Calculated properties

r²SCAN+U shifted to the HSE06 gap predicts that Mn2(AsO4)(OH) (Pnnm) has an onset of direct absorption at 1 per μm of 3.85 eV, a calculated onset above band gap of 0.69 eV, an onset of direct absorption at 10 per μm of 5.02 eV, a direct absorption at 589 nm of 0.00 per μm and an efficiency of an ideal solar cell 0.5 μm thick by direct absorption of 0.7 %. r²SCAN+rVV10 shifted to the HSE06 gap predicts that C10H13N3O (P-1) has an onset of direct absorption at 1 per μm of 4.52 eV, a calculated onset above band gap of 0.08 eV, an onset of direct absorption at 10 per μm of 4.52 eV, a direct absorption at 589 nm of 0.00 per μm and an efficiency of an ideal solar cell 0.5 μm thick by direct absorption of 0.0 %. r²SCAN shifted to the HSE06 gap predicts that ZnS (zinc sulfide) (P3m1) has an onset of direct absorption at 1 per μm of 3.43 eV, a calculated onset above band gap of 0.03 eV, an onset of direct absorption at 10 per μm of 4.63 eV, a direct absorption at 589 nm of 0.00 per μm and an efficiency of an ideal solar cell 0.5 μm thick by direct absorption of 1.5 %. r²SCAN+rVV10 shifted to the HSE06 gap gives C16H16N6O12 (P-1) an onset of direct absorption at 1 per μm of 3.82 eV, a calculated onset above band gap of 0.41 eV, an onset of direct absorption at 10 per μm of 4.44 eV, a direct absorption at 589 nm of 0.00 per μm and an efficiency of an ideal solar cell 0.5 μm thick by direct absorption of 0.8 %. r²SCAN shifted to the HSE06 gap predicts that LiIr(SO4)2 (C2/m) has an onset of direct absorption at 1 per μm of 4.07 eV, a calculated onset above band gap of 0.43 eV, an onset of direct absorption at 10 per μm of 6.02 eV, a direct absorption at 589 nm of 0.00 per μm and an efficiency of an ideal solar cell 0.5 μm thick by direct absorption of 0.1 %. r²SCAN shifted to the HSE06 gap gives F9 Rb3 Sr1 Zn2 (P-3m1) an onset of direct absorption at 1 per μm of 7.88 eV, a calculated onset above band gap of 0.79 eV, an onset of direct absorption at 10 per μm of 8.78 eV, a direct absorption at 589 nm of 0.00 per μm and an efficiency of an ideal solar cell 0.5 μm thick by direct absorption of 0.0 %. r²SCAN+rVV10 shifted to the HSE06 gap gives C13H20N2O5 (C2/c) an onset of direct absorption at 1 per μm of 4.65 eV, a calculated onset above band gap of 0.25 eV, an onset of direct absorption at 10 per μm of 5.41 eV, a direct absorption at 589 nm of 0.00 per μm and an efficiency of an ideal solar cell 0.5 μm thick by direct absorption of 0.0 %. r²SCAN+U shifted to the HSE06 gap gives Mn1 O8 Ta2 Zn2 (C2/c) an onset of direct absorption at 1 per μm of 4.23 eV, a calculated onset above band gap of 0.02 eV, an onset of direct absorption at 10 per μm of 4.55 eV, a direct absorption at 589 nm of 0.00 per μm and an efficiency of an ideal solar cell 0.5 μm thick by direct absorption of 0.0 %. r²SCAN+rVV10 shifted to the HSE06 gap gives F9 K1 Te2 (P-1) an onset of direct absorption at 1 per μm of 6.18 eV, a calculated onset above band gap of 0.03 eV, an onset of direct absorption at 10 per μm of 6.20 eV, a direct absorption at 589 nm of 0.00 per μm and an efficiency of an ideal solar cell 0.5 μm thick by direct absorption of 0.0 %. r²SCAN+rVV10 shifted to the HSE06 gap gives F13 Nb2 (P-1) an onset of direct absorption at 1 per μm of 3.06 eV, a calculated onset above band gap of 0.02 eV, an onset of direct absorption at 10 per μm of 3.79 eV, a direct absorption at 589 nm of 0.00 per μm and an efficiency of an ideal solar cell 0.5 μm thick by direct absorption of 1.0 %. r²SCAN shifted to the HSE06 gap gives H9 Rb2 Re1 (P-62m) an onset of direct absorption at 1 per μm of 6.41 eV, a calculated onset above band gap of 0.19 eV, an onset of direct absorption at 10 per μm of 6.50 eV, a direct absorption at 589 nm of 0.00 per μm and an efficiency of an ideal solar cell 0.5 μm thick by direct absorption of 0.0 %. r²SCAN shifted to the HSE06 gap predicts that CdGeO3 (cadmium metagermanate) (C2/c) has an onset of direct absorption at 1 per μm of 3.75 eV, a calculated onset above band gap of 0.48 eV, an onset of direct absorption at 10 per μm of 4.79 eV, a direct absorption at 589 nm of 0.00 per μm and an efficiency of an ideal solar cell 0.5 μm thick by direct absorption of 0.4 %. r²SCAN shifted to the HSE06 gap predicts that Y4TiSi2O9F6 (Cmcm) has an onset of direct absorption at 1 per μm of 5.22 eV, a calculated onset above band gap of 0.64 eV, an onset of direct absorption at 10 per μm of 5.30 eV, a direct absorption at 589 nm of 0.00 per μm and an efficiency of an ideal solar cell 0.5 μm thick by direct absorption of 0.0 %. r²SCAN+U shifted to the HSE06 gap predicts that CeBr2Cl (P21/m) has an onset of direct absorption at 1 per μm of 4.50 eV, a calculated onset above band gap of 0.04 eV, an onset of direct absorption at 10 per μm of 6.11 eV, a direct absorption at 589 nm of 0.00 per μm and an efficiency of an ideal solar cell 0.5 μm thick by direct absorption of 0.0 %. r²SCAN shifted to the HSE06 gap predicts that Ce1 I3 O9 (P2_1/c) has an onset of direct absorption at 1 per μm of 3.22 eV, a calculated onset above band gap of 0.07 eV, an onset of direct absorption at 10 per μm of 6.43 eV, a direct absorption at 589 nm of 0.00 per μm and an efficiency of an ideal solar cell 0.5 μm thick by direct absorption of 1.9 %. r²SCAN+rVV10 shifted to the HSE06 gap gives Al2SeSCl2 (Cm) an onset of direct absorption at 1 per μm of 4.81 eV, a calculated onset above band gap of 0.28 eV, an onset of direct absorption at 10 per μm of 5.68 eV, a direct absorption at 589 nm of 0.00 per μm and an efficiency of an ideal solar cell 0.5 μm thick by direct absorption of 0.0 %. r²SCAN+U shifted to the HSE06 gap gives Cd2 Co1 F6 (P4_2/mnm) an onset of direct absorption at 1 per μm of 5.34 eV, a calculated onset above band gap of 1.94 eV, an onset of direct absorption at 10 per μm of 6.43 eV, a direct absorption at 589 nm of 0.00 per μm and an efficiency of an ideal solar cell 0.5 μm thick by direct absorption of 0.0 %. r²SCAN+rVV10 shifted to the HSE06 gap gives C17H14FIO2S (P-1) an onset of direct absorption at 1 per μm of 3.52 eV, a calculated onset above band gap of 0.01 eV, an onset of direct absorption at 10 per μm of 3.52 eV, a direct absorption at 589 nm of 0.00 per μm and an efficiency of an ideal solar cell 0.5 μm thick by direct absorption of 1.2 %. r²SCAN+rVV10 shifted to the HSE06 gap gives Pa2O3Br4 (C2/m) an onset of direct absorption at 1 per μm of 3.18 eV, a calculated onset above band gap of 0.03 eV, an onset of direct absorption at 10 per μm of 3.43 eV, a direct absorption at 589 nm of 0.00 per μm and an efficiency of an ideal solar cell 0.5 μm thick by direct absorption of 2.9 %. r²SCAN+U+rVV10 shifted to the HSE06 gap gives Br3 Fe1 Tl1 (Pnma) an onset of direct absorption at 1 per μm of 3.92 eV, a calculated onset above band gap of 0.61 eV, an onset of direct absorption at 10 per μm of 4.10 eV, a direct absorption at 589 nm of 0.00 per μm and an efficiency of an ideal solar cell 0.5 μm thick by direct absorption of 0.2 %. r²SCAN+U+rVV10 shifted to the HSE06 gap predicts that NiRe2O8·4H2O (P-1) has an onset of direct absorption at 1 per μm of 4.90 eV, a calculated onset above band gap of 0.19 eV, an onset of direct absorption at 10 per μm of 5.30 eV, a direct absorption at 589 nm of 0.00 per μm and an efficiency of an ideal solar cell 0.5 μm thick by direct absorption of 0.0 %. r²SCAN+rVV10 shifted to the HSE06 gap predicts that C20H16N2O (P-1) has an onset of direct absorption at 1 per μm of 3.85 eV, a calculated onset above band gap of 0.05 eV, an onset of direct absorption at 10 per μm of 4.15 eV, a direct absorption at 589 nm of 0.00 per μm and an efficiency of an ideal solar cell 0.5 μm thick by direct absorption of 0.2 %. r²SCAN+rVV10 shifted to the HSE06 gap predicts that C10H10F2O4S2 (P-1) has an onset of direct absorption at 1 per μm of 4.98 eV, a calculated onset above band gap of 0.00 eV, an onset of direct absorption at 10 per μm of 5.13 eV, a direct absorption at 589 nm of 0.00 per μm and an efficiency of an ideal solar cell 0.5 μm thick by direct absorption of 0.0 %. r²SCAN+rVV10 shifted to the HSE06 gap gives Br4 Cs1 Hg1 Rb1 (P2_1/m) an onset of direct absorption at 1 per μm of 3.43 eV, a calculated onset above band gap of 0.03 eV, an onset of direct absorption at 10 per μm of 3.91 eV, a direct absorption at 589 nm of 0.00 per μm and an efficiency of an ideal solar cell 0.5 μm thick by direct absorption of 1.5 %.